First-principles data

Formula & System & Theory & Remark & Base-10 logarithm of the rate constant for desorption of the intact molecule in s⁻¹ at 150 °C \\
\hline
amorphous SiO$_2$ surface with an OH density of 4.1 nm⁻² & tricarbonyl(trimethylenemethane)ruthenium adsorbed on a full inhibitor layer of 2,2,6,6-tetramethyl-3,5-heptanedione (enol) (bound by Hthd + OH* → C11H19O2* + H2O; 1.4 per nm²), 1.45 nm² supercell & transition-state theory on HSE06-D3(BJ)//r2SCAN+rVV10 & not checked against measurements; one patch of a glass that a learned potential made; the reference layer relaxed to a lower form; the slab has a lower form; with estimated vibrations & 12.2 \\